First-principles data

At the a mean-field microkinetic model on rev-vdW-DF2 (worse than guessing on published processes) level, the RhCl₃/purge/SiCl₄/purge/H₂/purge sequence for thermal RhSi ALD on MnP-structured RhSi(011) with Si termination (cell axes b < a < c) (doses: 10 Pa for 2 s then 100 Pa for 10 s then 100 Pa for 10 s, with 5 s purges) (remark: this model missed its lab check; growth from the precursor alone may be false; saturation is unsure, as dense layers rebuild the surface; unlimited, CVD-like growth from an endless supply of gas, off the film's composition; growth may be false, as a reactant would probably just condense) shows a net Rh growth per cycle at 200 °C of 18 atoms/nm², a net Si growth per cycle at 200 °C of 0.00 atoms/nm², a net Rh growth per cycle at 300 °C of 1700 atoms/nm², a net Si growth per cycle at 300 °C of 0.00 atoms/nm², a net Rh growth per cycle at 400 °C of 37000 atoms/nm² and a net Si growth per cycle at 400 °C of 0.00 atoms/nm². According to a mean-field microkinetic model on rev-vdW-DF2 (worse than guessing on published processes), Rh thermal ALD process CpRh(CO)2/O₃ on Rh(111) (doses: 10 Pa for 2 s then 100 Pa for 10 s, with 5 s purges) (remark: this model missed its lab check; the model has no sink for the precursor's carbon, so any that stays limits growth; self-limited growth) has a net Rh growth per cycle at 200 °C of 12 atoms/nm², a net Rh growth per cycle at 300 °C of 8.2 atoms/nm² and a net Rh growth per cycle at 400 °C of 4.6 atoms/nm².